First-principles data

[r2SCAN+rVV10] CsAs2Se4 (P-1): mean electron effective mass = 0.79 electron masses
[r2SCAN] tetragonal Sn3Ru2: electrons per atom (filled shells, Ru 4d) = 7.6, band centre from the Fermi level (filled shells, Ru 4d) = -2.52 eV, electrons per atom (filled shells, Sn 5s) = 1.4, band centre from the Fermi level (filled shells, Sn 5s) = -7.86 eV, electrons per atom (filled shells, Sn 5p) = 2.4, band centre from the Fermi level (filled shells, Sn 5p) = -3.86 eV
[r2SCAN] Al4Ni2HfSc (Amm2): plasma frequency = 3.36 eV, rms Fermi velocity = 5.23 ×10⁵ m/s, resistivity times mean free path = 24.7 ×10⁻¹⁶ Ω m², lowest plasma frequency = 1.73 eV, highest plasma frequency = 4.03 eV, resistivity times mean free path along best axis = 17.3 ×10⁻¹⁶ Ω m²
[r2SCAN] LaIrO5 (P-1): states at the Fermi level per eV per atom of its element (La 5d) = 0.035, states at the Fermi level per eV per atom of its element (La 4f) = 0.008, states at the Fermi level per eV per atom of its element (Ir 5d) = 0.39, states at the Fermi level per eV per atom of its element (O 2p) = 0.12